DFT results

crystal & symmetry & system & theory & remark & result \\
\hline
gas-phase electron-impact dissociative ionization e + AlH2(NH2) → AlH(NH2)⁺ + H + 2e & - & - & ωB97M-V//ωB97X-D3(BJ) & not checked against measurements & thermochemical threshold energy at 0 K 10.43 eV \\
gas-phase electron-impact dissociative ionization e + CF3CHF → C2HF3⁺ + F + 2e & - & parent molecule: 1,2,2,2-tetrafluoroethyl radical & CCSD(T)//ωB97X-D3(BJ) & not checked against measurements & thermochemical threshold energy at 0 K 12.93 eV \\
a-Al2O3/a-InGa3Zn2O8 stack & - & O atom (bonded to 1 Ga at 1.89 Å, 1 Zn at 1.93 Å and 1 W at 1.97 Å; bonded to the added W; 1.9 Å into the amorphous InGa3Zn2O8 from the interface) at W on Ga's site with added H (charge +3; spin moment 1 μB; 2.7 Å into the amorphous InGa3Zn2O8 from the interface) in a stack & PBEsol ΔSCF on HSE06 geometries & atoms' shifts narrowly missed their lab check; one small model of the interface; the mean of any spin-split line; includes a wider rearrangement of the stack; a lower structure may be missing & core-level O 1s binding-energy shift (relative to the mean line inside the amorphous InGa3Zn2O8 without the defect) 1.35 eV \\
H-terminated Si(111) (one H per surface Si atom) & - & etch step (*Si)GeH(OH)2 + HCl(g) → *SiH + GeHCl(OH)2(g) (HCl breaking the last Ge-Si back bond), 1.15 nm² supercell & RPBE//r²SCAN+rVV10 & r2SCAN+rVV10 missed its lab check on barriers & activation barrier (from the adsorbed state) 1.75 eV; transition-state energy (relative to the separated reactants) 1.67 eV; reverse barrier (from the adsorbed products) 2.12 eV \\
a-InGaZnO4 at a low density of 5.53 g/cm³ & - & In atom (bonded to 5 O; to 6 O without the defect; 2.52 Å from the defect) at an O vacancy (charge +2; the missing O was bonded to 2 In, 1 Ga and 1 Zn; nearest metals Zn at 2.2 Å, In at 2.5 Å, In at 2.6 Å, Ga at 3.0 Å and Ga at 3.3 Å) & r2SCAN & such values missed their lab check, which had only other elements; a learned potential made the glass; includes a lasting rearrangement of the glass & quadrupole coupling C_Q of ¹¹⁵In 185 MHz; field-gradient asymmetry η 0.52 \\
Hf-doped β-Ga2O3 (C2/m, 8.33% of Ga sites substituted, 3.2×10²¹ cm⁻³) & - & ordered neutral dopants, site CN = 6 (O neighbors), undoped-host lattice (r2SCAN), w/o SOC & LAK on r²SCAN geometries & the same calculation in HSE06 missed its lab check & calculated change in the band gap on doping (between the host-like band edges) 0.245 eV \\
ordered Sc0.125Al0.875N & Cm & Sc-site Co, chemically ordered alloy, growth conditions giving the lowest formation energy, Δμ(Co) = 0 eV, Δμ(Sc) = -3.33 eV with respect to elemental Co and Sc & r²SCAN with HSE06 band edges & the host itself is unstable; the chemical potentials are unsure; an unsure finite-size correction; not checked against measurements & formation energy with Fermi level at valence band top (charge +3) -0.57 eV \\
α-cristobalite SiO2(101) at a surface fluorine density of 4.9 nm⁻² & - & reaction Si* + F* + C2H6(g) → Si(C2H5)* + HF(g) at a top Si atom (originally bonded to 3 O and 1 F), surface unit cell of 1.63 nm² & HSE06-D3(BJ)//r²SCAN+rVV10 & not checked against measurements & reaction energy of the ligand's uptake 1.25 eV \\
Al3Nb & I4/mmm & Al-site Ni, Wyckoff position 2b (Al), D0_22 phase & PBEsol + defect scattering theory & not checked against measurements; only the initial slope, as a whole at.% may add far less; it's magnetic in only some functionals & residual resistivity in the dilute limit (averaged over directions) 193 μΩ cm per at.% \\
4H-CSi & - & Si-site Fe, 4H, Si(h) site, charge state -1, 5 unpaired electrons & PBEsol & - & on-site force constant of Fe (softest direction) 16.4 eV/Å²; on-site force constant of Fe (intermediate direction) 16.8 eV/Å²; on-site force constant of Fe (stiffest direction) 16.8 eV/Å² \\
B2Ta & P6/mmm & H interstitial migration, tunneling neglected, along the fastest diffusion direction, which lies in the (001) plane & RPBE + harmonic transition-state theory on rescaled r²SCAN geometries and vibrations & not checked against measurements; the real crystal is probably full of vacancies, unlike this ideal one; most of the impurity would be trapped at vacancies, so a measured diffusivity would be lower & log10 of the diffusivity in m²/s (100 °C) -12.1; log10 of the diffusivity in m²/s (400 °C) -9.6; log10 of the diffusivity in m²/s (800 °C) -8.5; activation energy of diffusion (Arrhenius slope at 400 °C) 0.41 eV; log10 of the diffusion prefactor D0 in m²/s (400 °C) -6.5 \\
gaseous Ta(NEtMe)3⁻ & - & doublet, anion of: tris(ethylmethylamido)tantalum & ωB97X-D3(BJ) & the ion is at best metastable & Hirshfeld charge on the Ta atom 0.13 e; least positive Hirshfeld charge on one ethylmethylamido ligand -0.39 e; most positive Hirshfeld charge on one ethylmethylamido ligand -0.37 e; Hirshfeld spin population on the Ta atom 0.90; lowest Hirshfeld spin population on one ethylmethylamido ligand 0.02; highest Hirshfeld spin population on one ethylmethylamido ligand 0.06 \\
bare W(110) slab & - & Hf atom (bonded to 4 N) of intact adsorbed Hf(NMe2)4, adsorption density 0.88 nm⁻² & r²SCAN ΔSCF on r²SCAN+rVV10 geometries & not checked against measurements; at best metastable, as a reacted form is lower; less sure for a transition metal in a compound & core-level Hf 4f7/2 binding-energy shift (relative to Hf bonded to 4 N in gaseous Hf(NMe2)4, after adding the adsorbate-free surface's work function) -0.24 eV; initial-state part of the Hf 4f7/2 shift (relative to Hf bonded to 4 N in gaseous Hf(NMe2)4, after adding the adsorbate-free surface's work function) 2.18 eV; final-state (screening) part of the Hf 4f7/2 shift (relative to Hf bonded to 4 N in gaseous Hf(NMe2)4, after adding the adsorbate-free surface's work function) -2.42 eV \\
the gas-phase reaction SiHCl3 → SiCl3 + H & - & - & r²SCAN-D4//PBE0-D3(BJ) & - & bond dissociation enthalpy at 298 K 363.4 kJ/mol \\
the gas-phase dissociative electron attachment e⁻ + TaCl4(OMe) → TaCl4⁻ + OCH3 & - & - & ωB97M-V//ωB97X-D3(BJ) & not checked against measurements; a ground state's spin is unsure & thermochemical threshold energy at 0 K 2.02 eV \\
reaction CH2FBr(g) + e⁻ → CHFBr⁺(g) + H⁻(g) + e⁻ & - & - & B2GP-PLYP-D3(BJ)//ωB97X-D3(BJ) & not checked against measurements & thermochemical threshold energy at 0 K 11.92 eV \\